Simulation summary

DFT (r2SCAN) run on Mg4Pd2InAl in P-6m2 finished: EFG Vzz (In) = 23.9 ×10²¹ V/m², In quadrupolar asymmetry parameter ηQ = 0.00, magnitude of the In quadrupole coupling constant = 446 MHz, max. NQR freq. (In) = 74.4 MHz, EFG Vzz (Al) = 4.52 ×10²¹ V/m², Al quadrupolar asymmetry parameter ηQ = 0.00
r2SCAN shifted to the HSE06 gap run on KCu2InF8 in I422, no. 97 finished: ordinary refractive index at 589 nm = 1.51, refractive index along the c axis at 589 nm = 1.53